Calculated properties

LAK on r²SCAN geometries predicts that a Zn atom (bonded to 5 O; to 4 O without the defect; 3.40 Å from the defect) at an O vacancy (charge +2; the missing O was bonded to 2 In and 1 Zn; nearest metals In at 2.2 Å, Zn at 2.4 Å, In at 2.4 Å, In at 3.1 Å and Zn at 3.2 Å) in amorphous In-Ga-Zn oxide (In:Ga:Zn = 2:1:1) (remark: such values missed their lab check; a learned potential made the glass) has a QCC C_Q for Zn-67 of -24.7 MHz.
LAK on r²SCAN geometries gives a Zn atom (bonded to 4 O; 2.68 Å from the defect) at an O vacancy holding two H (charge +2; as one H on metal and a hydroxyl; the missing O was bonded to 2 In and 1 Zn; nearest metals In at 2.0 Å, Zn at 2.5 Å, Zn at 2.8 Å, Zn at 3.7 Å and Ga at 4.0 Å) in underdense amorphous InGaZnO4 of density 4.75 g/cm³ (remark: such values missed their lab check; a learned potential made the glass; includes a lasting rearrangement of the glass) a QCC C_Q for Zn-67 of 28.2 MHz.
HSE06 on r²SCAN geometries gives a Zn atom (bonded to 4 O; 3.87 Å from the defect) at interstitial H (charge -1; as H on metal; nearest metals Zn at 1.6 Å, Zn at 1.7 Å, Zn at 2.4 Å, Zn at 2.6 Å and Zn at 3.1 Å) in a-In-Zn-O (cation ratio In:Zn = 1:5) (remark: such values missed their lab check; a learned potential made the glass; usually not the lowest form at this charge) a QCC C_Q for Zn-67 of 12.3 MHz.
DFT-r2SCAN gives a Zn atom (bonded to 4 O; 4.00 Å from the defect) at an O vacancy holding one H (charge +1; as H on metal; the missing O was bonded to 1 Ga and 3 Zn; nearest metals Zn at 1.5 Å, Zn at 2.1 Å, Zn at 2.1 Å, Ga at 2.4 Å and Zn at 3.4 Å) in a-Ga-Zn-O (cation ratio Ga:Zn = 1:5) (remark: such values missed their lab check; a learned potential made the glass) a QCC C_Q for Zn-67 of 30.1 MHz and an EFG asymmetry parameter η of 0.54.
LAK on r²SCAN geometries gives a Zn atom (bonded to 4 O at 1.93 to 2.00 Å) in amorphous In-Ga-Zn-O (In:Ga:Zn = 2:1:3) (undefected host, quenched structure no. 2) (remark: such values missed their lab check; a learned potential made the glass) a QCC C_Q for Zn-67 of 24.2 MHz.
LAK on r²SCAN geometries predicts that a Zn atom (bonded to 4 O; 3.60 Å from the defect) at interstitial H (charge -1; as a hydroxyl; nearest metals Zn at 2.3 Å, Zn at 2.4 Å, Ga at 2.5 Å, In at 2.7 Å and In at 3.0 Å) in amorphous In-Ga-Zn-O (In:Ga:Zn = 1:2:1) (remark: such values missed their lab check; a learned potential made the glass; metals trap two of the electrons, and in HSE06 such forms are almost never as stable as charge +1) has a QCC C_Q for Zn-67 of 22.9 MHz.
DFT-r2SCAN predicts that a Zn atom (neighbours O at 1.93, 1.94 and 2.04 Å; H at 1.59 Å; nearest metal Zn at 2.64 Å; 1.59 Å from the defect) at an O vacancy holding two H (charge 0; as two H on metals; the missing O was bonded to 2 In and 2 Zn; nearest metals Zn at 1.9 Å, Zn at 2.3 Å, In at 2.4 Å, In at 2.6 Å and Zn at 2.7 Å) in a-In-Zn-O (cation ratio In:Zn = 1:3) (remark: such values missed their lab check; a learned potential made the glass; includes a lasting rearrangement of the glass) has a QCC C_Q for Zn-67 of 17.9 MHz and an EFG asymmetry parameter η of 0.78.
DFT-r2SCAN predicts that a Zn atom (neighbours O at 1.95, 2.03, 2.04 and 2.49 Å; H at 1.69 Å; nearest metal In at 2.89 Å; 1.69 Å from the defect) at interstitial H (charge -1; as H on metal; nearest metals Zn at 1.7 Å, Zn at 1.8 Å, In at 2.1 Å, Zn at 3.1 Å and Zn at 3.7 Å) in a-In-Zn-O (cation ratio In:Zn = 1:2) (remark: such values missed their lab check; a learned potential made the glass; usually not the lowest form at this charge) has a QCC C_Q for Zn-67 of 18.8 MHz and an EFG asymmetry parameter η of 0.38.
LAK on r²SCAN geometries gives a Zn atom (bonded to 4 O; 3.76 Å from the defect) at an O vacancy (charge 0; the missing O was bonded to 2 Ga and 1 Zn; nearest metals Ga at 1.4 Å, Ga at 1.7 Å, Zn at 2.0 Å, Zn at 3.0 Å and In at 3.2 Å) in amorphous In-Ga-Zn-O (In:Ga:Zn = 2:1:2) (remark: such values missed their lab check; a learned potential made the glass) a QCC C_Q for Zn-67 of -21.8 MHz.
DFT-r2SCAN predicts that a Zn atom (bonded to 5 O at 1.95 to 2.45 Å) in amorphous In-Ga-Zn-O (In:Ga:Zn = 4:2:3) (undefected host, quenched structure no. 3) (remark: such values missed their lab check; a learned potential made the glass) has a QCC C_Q for Zn-67 of 16.3 MHz and an EFG asymmetry parameter η of 0.74.
DFT-r2SCAN gives a Zn atom (bonded to 4 O at 1.89 to 2.24 Å) in amorphous Ga-Zn oxide (Ga:Zn = 1:2) (defect-free, quenched sample 2) (remark: such values missed their lab check; a learned potential made the glass) a QCC C_Q for Zn-67 of 32.3 MHz and an EFG asymmetry parameter η of 0.36.
HSE06 on r²SCAN geometries gives a Zn atom (bonded to 5 O at 1.93 to 2.30 Å) in amorphous In-Ga-Zn oxide (In:Ga:Zn = 2:2:1) (defect-free, quenched sample 8) (remark: such values missed their lab check; a learned potential made the glass) a QCC C_Q for Zn-67 of -27.7 MHz.
LAK on r²SCAN geometries predicts that a Zn atom (bonded to 4 O; 2.53 Å from the defect) at an O vacancy holding one H (charge +1; as H on metal; the missing O was bonded to 1 In and 3 Zn; nearest metals Zn at 1.7 Å, Zn at 1.9 Å, In at 2.2 Å, Zn at 2.5 Å and Ga at 3.6 Å) in amorphous In-Ga-Zn-O (In:Ga:Zn = 1:1:4) (remark: such values missed their lab check; a learned potential made the glass) has a QCC C_Q for Zn-67 of 26.8 MHz.
HSE06 on r²SCAN geometries gives a Zn atom (bonded to 4 O at 1.89 to 2.01 Å) in amorphous In-Ga-Zn-O (In:Ga:Zn = 1:1:2) (undefected host, quenched structure no. 6) (remark: such values missed their lab check; a learned potential made the glass) a QCC C_Q for Zn-67 of -21.7 MHz.
HSE06 on r²SCAN geometries gives a Zn atom (bonded to 4 O; 3.86 Å from the defect) at interstitial H (charge -1; as a hydroxyl; nearest metals Zn at 2.6 Å, In at 2.6 Å, In at 2.7 Å, Ga at 3.0 Å and Ga at 3.1 Å) in amorphous In-Ga-Zn oxide (In:Ga:Zn = 1:3:2) (remark: such values missed their lab check; a learned potential made the glass; metals trap two of the electrons, and in HSE06 such forms are almost never as stable as charge +1; the sign means little, as η is near 1) a QCC C_Q for Zn-67 of 9.7 MHz.
HSE06 on r²SCAN geometries gives a Zn atom (bonded to 4 O at 1.91 to 2.18 Å) in amorphous In-Ga-Zn-O (In:Ga:Zn = 5:1:6) (undefected host, quenched structure no. 1) (remark: such values missed their lab check; a learned potential made the glass; the sign means little, as η is near 1) a QCC C_Q for Zn-67 of -23.6 MHz.
HSE06 on r²SCAN geometries predicts that a Zn atom (bonded to 4 O at 1.93 to 2.22 Å) in amorphous In-Ga-Zn-O (In:Ga:Zn = 1:3:6) (undefected host, quenched structure no. 4) (remark: such values missed their lab check; a learned potential made the glass) has a QCC C_Q for Zn-67 of 37.1 MHz.
LAK on r²SCAN geometries predicts that a Zn atom (bonded to 5 O; 3.50 Å from the defect) at an O vacancy holding one H (charge +1; as H on metal; the missing O was bonded to 2 In and 1 Ga; nearest metals In at 2.0 Å, In at 2.4 Å, Ga at 2.4 Å, Ga at 3.2 Å and Zn at 3.5 Å) in amorphous In-Ga-Zn-O (In:Ga:Zn = 3:1:2) (remark: such values missed their lab check; a learned potential made the glass) has a QCC C_Q for Zn-67 of 21.7 MHz.
HSE06 on r²SCAN geometries predicts that a Zn atom (bonded to 3 O; to 4 O without the defect; 2.27 Å from the defect) at an O vacancy (charge 0; the missing O was bonded to 3 In and 1 Zn; nearest metals In at 1.7 Å, In at 2.1 Å, Zn at 2.3 Å, In at 2.4 Å and Zn at 3.3 Å) in amorphous In-Ga-Zn oxide (In:Ga:Zn = 4:1:1) (remark: such values missed their lab check; a learned potential made the glass; it may ionize in a larger cell) has a QCC C_Q for Zn-67 of 39.5 MHz.
DFT-r2SCAN gives a Zn atom (bonded to 5 O; 2.54 Å from the defect) at interstitial H (charge +1; as a hydroxyl; nearest metals Ga at 2.5 Å, Ga at 2.5 Å, Zn at 2.5 Å, Zn at 2.5 Å and Ga at 2.6 Å) in a-Ga-Zn-O (cation ratio Ga:Zn = 5:1) (remark: such values missed their lab check; a learned potential made the glass; includes a lasting rearrangement of the glass) a QCC C_Q for Zn-67 of 18.9 MHz and an EFG asymmetry parameter η of 0.34.